First-principles data

Within r²SCAN, a F interstitial in W2C in P-31m, no. 162 (lowest-energy site, F coordinated by 8 C and 6 W) is found to have a partial charge on fluorine from Bader analysis of -0.84 e and a V_Bader(F) of 8.7 Å³.

Within r2SCAN on r2SCAN+rVV10 geometries, an F atom (bonded to C; one of 2 alike) of intact adsorbed CF2 on bare α-Al2O3(0001) (coverage 0.73 per nm²) (remark: at best metastable, as a reacted form is lower; less sure, as electrons probably drifted into a level that the hole pulls down) is found to have a Q_Bader of F (final state, incl. core-hole charge) of 0.05 e and an adsorbate's uptake of Bader electrons in response to core ionisation (overstates the charge transfer) of 0.36.

Within r²SCAN, F off-centre on a vacant Co site in Co in Fm-3m (108-site supercell) is found to have a partial charge on fluorine from Bader analysis of -0.75 e, a shortest fluorine-cobalt distance of 2.10 angstrom, a F off-site displacement of 0.70 angstrom, a coordination number of F of 4, an Ω_rel of 2.1 Å³ and an isotropic part of the elastic dipole tensor of 2.7 eV.